[DFT-r2SCAN] orthorhombic titanyl sulfate (Pnma), window: 120 400: strongest Raman line between 120 and 400 cm⁻¹ = 279 cm⁻¹, scattering efficiency of the strongest Raman line between 120 and 400 cm⁻¹ = 729.8 10⁻⁹ per cm and steradian, scattering efficiency of all the Raman lines between 120 and 400 cm⁻¹, longitudinal ones aside = 1284.2 10⁻⁹ per cm and steradian, share of the strongest Raman line between 120 and 400 cm⁻¹ in the spectrum's area = 14 %, highest vibration at Γ, without the longitudinal shift = 1222 cm⁻¹
[DFT-r2SCAN] orthorhombic calcium zirconate (remark: with a line 92% as strong at 366 cm⁻¹): strongest Raman line between 120 and 400 cm⁻¹ = 263 cm⁻¹
[r2SCAN+rVV10] monoclinic GaSbCl6 (P21/c), window: 120 400: strongest Raman line between 120 and 400 cm⁻¹ = 355 cm⁻¹, scattering efficiency of the strongest Raman line between 120 and 400 cm⁻¹ = 255.5 10⁻⁹ per cm and steradian, scattering efficiency of all the Raman lines between 120 and 400 cm⁻¹, longitudinal ones aside = 995.2 10⁻⁹ per cm and steradian, share of the strongest Raman line between 120 and 400 cm⁻¹ in the spectrum's area = 18 %, highest vibration at Γ, without the longitudinal shift = 405 cm⁻¹
[DFT-PBEsol] rhombohedral lanthanum oxyfluoride, window: 120 400: strongest Raman line between 120 and 400 cm⁻¹ = 374 cm⁻¹, scattering efficiency of the strongest Raman line between 120 and 400 cm⁻¹ = 267.8 10⁻⁹ per cm and steradian, scattering efficiency of all the Raman lines between 120 and 400 cm⁻¹, longitudinal ones aside = 436.6 10⁻⁹ per cm and steradian, share of the strongest Raman line between 120 and 400 cm⁻¹ in the spectrum's area = 52 %, highest vibration at Γ, without the longitudinal shift = 453 cm⁻¹
[r2SCAN+rVV10] monoclinic KGeBrF2 (P21) (remark: with a line 89% as strong at 230 cm⁻¹): strongest Raman line between 120 and 400 cm⁻¹ = 216 cm⁻¹
[DFT-PBEsol] rhombohedral TlTa(BO3)2 (R-3), window: 120 400: strongest Raman line between 120 and 400 cm⁻¹ = 388 cm⁻¹, scattering efficiency of the strongest Raman line between 120 and 400 cm⁻¹ = 242.8 10⁻⁹ per cm and steradian, scattering efficiency of all the Raman lines between 120 and 400 cm⁻¹, longitudinal ones aside = 269.9 10⁻⁹ per cm and steradian, share of the strongest Raman line between 120 and 400 cm⁻¹ in the spectrum's area = 24 %, highest vibration at Γ, without the longitudinal shift = 1224 cm⁻¹
[DFT-r2SCAN] KBO2 (R-3c) (remark: with a line 98% as strong at 124 cm⁻¹): strongest Raman line between 120 and 400 cm⁻¹ = 185 cm⁻¹
[DFT-r2SCAN] orthorhombic LaTiO3F (Pnma) (remark: with a line 83% as strong at 196 cm⁻¹): strongest Raman line between 120 and 400 cm⁻¹ = 301 cm⁻¹